Calculations on MoSi2 thermal ALD with an ABC sequence of MoBr4, SiCl4 and H2 on Si-terminated hexagonal MoSi2(10-11) (doses: 10 Pa for 2 s then 100 Pa for 10 s then 100 Pa for 10 s, with 5 s purges) with a mean-field microkinetic model on RPBE//rev-vdW-DF2 (worse than guessing on published processes) (remark: this model missed its lab check; growth from the precursor alone may be false; some by-products' volatility is assumed; saturation is unsure, as dense layers rebuild the surface; no growth of MoSi2; that may be false, as this functional puts deposition too far uphill) yield a net number of Mo atoms deposited per unit area per cycle at 100 °C of 0.00 atoms/nm², a net number of Si atoms deposited per unit area per cycle at 100 °C of 0.00 atoms/nm², a net number of Mo atoms deposited per unit area per cycle at 200 °C of 0.00 atoms/nm², a net number of Si atoms deposited per unit area per cycle at 200 °C of 0.00 atoms/nm², a net number of Mo atoms deposited per unit area per cycle at 300 °C of 0.028 atoms/nm² and a net number of Si atoms deposited per unit area per cycle at 300 °C of -0.0071 atoms/nm².